[r²SCAN + transition-state theory with r²SCAN vibrations] the Si vacancy on Si/W-terminated C11b WSi2(110), ideal cut (remark: this method missed its lab check on pure metals' adatoms; this ideal face wouldn't be stable in equilibrium; may not be converged with the cell's size): log10 of the surface diffusion coefficient for mass transport times layer thickness, δD_s in cm³/s, at 100 °C along [-110] for the stoichiometric crystal = -38.5, log10 of the surface diffusion coefficient for mass transport times layer thickness, δD_s in cm³/s, at 300 °C along [-110] for the stoichiometric crystal = -28.7, log10 of the surface diffusion coefficient for mass transport times layer thickness, δD_s in cm³/s, at 400 °C along [-110] for the stoichiometric crystal = -25.9